DFT results

At the r2SCAN with HSE06 band edges level, Cr on Ca's site in Ba3Ca2Si2N6 in C2/c (remark: further charges may be stable) shows a (3+/2+) defect level above the top of the valence band of 0.42 eV. According to r2SCAN + SOC, trigonal Fe₂Ni in #164 has an orbital magnetic moment of iron with spins along c of 0.052 μB and an orbital moment of Fe for a-axis magnetisation of 0.054 μB. At the r2SCAN+rVV10 level, the single-layer GaTe/WSi₂ (110) interface shows a vacuum level with the sheet relative to that without it of -0.402 eV. At the DFT-r2SCAN level, orthorhombic Ti₂NbIr in #40 shows a Vzz at the Ir nucleus of 2.92 ×10²¹ V/m² and a (Vxx − Vyy)/Vzz at the Ir site of 0.93. At the DFT-r2SCAN level, hexagonal AuGaGe in #186 shows a Vzz at the Au nucleus of 39.9 ×10²¹ V/m², a (Vxx − Vyy)/Vzz at the Au site of 0.00, an Au quadrupolar coupling constant CQ (absolute value) of 528 MHz and a frequency of the uppermost Au NQR line of 264 MHz. At the DFT-r2SCAN level, tetragonal Ce₃Ir₂B₂N₃ in #139 shows a B quadrupolar coupling constant CQ (absolute value) of 0.881 MHz and a frequency of the uppermost B NQR line of 0.441 MHz. According to r2SCAN with HSE06 band edges, a C_N center in triclinic Ga₂₇As₂₆N in #1 (at the defect's most favorable μ limit) has a formation energy with the Fermi level at midgap of -0.03 eV. According to DFT-HSE06, electrons in the conduction band of hexagonal SmIr₃B₂ in #191 has a Seebeck coefficient S at room temperature and doping concentration 1e+18 cm⁻³ of -5 μV K⁻¹, a Seebeck coefficient S at room temperature and doping concentration 1e+19 cm⁻³ of -5 μV K⁻¹, a Seebeck coefficient S at room temperature and doping concentration 1e+20 cm⁻³ of -5 μV K⁻¹ and a Seebeck coefficient S at room temperature and doping concentration 1e+21 cm⁻³ of -5 μV K⁻¹. According to r2SCAN with HSE06 band edges, a Tiᵢ center in tetragonal barium titanium oxide in #99 (at the defect's most favorable μ limit) (remark: further charges may be stable; By its imaginary polar vibration the perfect crystal would distort at 0 K, and these numbers are for the undistorted form) has a formation energy with the Fermi level at midgap of -1.77 eV. At the r2SCAN with HSE06 band edges level, a Vac_Sr center in alpha-NaFeO2-type SrHfN₂ (remark: further charges may be stable) shows an unpaired-spin count for q = +4 of 0.00, an unpaired-spin count for q = +2 of 2 and an unpaired-spin count for q = -2 of 0.00. According to r2SCAN+rVV10, a film of cubic SrTl (110) on tetragonal NbP (001) (remark: the work of separation and contact potential missed their lab checks) has a work of separation of 1.42 J/m² and a work function difference (SrTl minus NbP) of -1.47 eV. According to r2SCAN with HSE06 band edges, a Pb_Bi center in monoclinic bismuth orthoborate in #14 (at the defect's most favorable μ limit) has a formation energy with the Fermi level at midgap of -0.19 eV. According to r2SCAN + SOC, tetragonal Ba₃EuI₈ in #139 has an orbital magnetic moment of europium with spins along c of 0.002 μB and an orbital moment of Eu for a-axis magnetisation of 0.002 μB. According to r2SCAN + SOC, rhombohedral Mn₃Cr₃Te₈ in #166 has an orbital magnetic moment of chromium with spins along c of 0.019 μB and an orbital moment of Cr for a-axis magnetisation of 0.017 μB. According to r2SCAN + SOC, LiNbO3-type lithium osmate in #161 has a magnetocrystalline anisotropy constant of 8.48 MJ/m³ and a magnetocrystalline energy of 2.6 meV per magnetic atom. At the r2SCAN shifted to the HSE06 gap level, tetragonal RbLiPa₂S₅ in #140 shows a direct contribution to the absorption coefficient at 589 nm of 6.1 per μm. At the r2SCAN+rVV10 level, a film of tetragonal NbP (001) on tetragonal Ba₃In₂O₆ (001) shows a minimum interfacial distance of 2.92 Å and an interface dipole potential step ΔV of 0.88 eV. According to DFT-r2SCAN, the CoIn₂/GaN (0001) interface has an interfacial energy of 1.19 J/m². According to DFT-r2SCAN, the XPS Rh 3d signal of monoclinic Ca₃CuRhO₆ in #15 (reference: rhodium, in space group 225) has a core-electron binding energy (CEBE) measured from the VB top of 307.91 eV, a core-electron binding energy shift (ΔCEBE) of 0.71 eV and a screening contribution to the core-level shift of 0.02 eV. At the DFT-r2SCAN level, cubic Y₁₂Pd₆In in #204 shows an interstitial electron count per f.u. of 0.54. According to r2SCAN + SOC, cubic PbTe₂ in #205 (remark: The undoped crystal's own electrons and holes change the coefficient by 10 μV/K or more up to 10¹⁹ per cm³ at 300 K, up to 10²⁰ at 600 K and up to 10²¹ at 900 K, and the second set's often at heavier doping and lower temperature too. Those values, of which some even have their sign reversed, hang on the gap, and on giving electrons and holes the same relaxation time. r2SCAN can close a real gap. HSE06 gives these bands no gap) has an equilibrium electron-hole pair density of the undoped crystal at room temperature of 3.7e+18 cm⁻³. At the DFT-HSE06 level, the As_C-P_C complex in cubic diamond (carbon) shows a total magnetic moment in charge state +1 of 1 μB. At the DFT-r2SCAN level, rhombohedral Mg₃Si₉B₃₆C in #160 (temp. 600 K) shows a phonon frequency below which 50% of the heat is carried for a grain size of 100 nm of 313 cm⁻¹ and a phonon frequency below which 90% of the heat is carried for a grain size of 100 nm of 561 cm⁻¹. At the r2SCAN + SOC level, CaZrFe4Si4 in P4/mmm shows a magnetocrystalline anisotropy constant of -0.29 MJ/m³ and a magnetocrystalline energy of -0.067 meV per magnetic atom.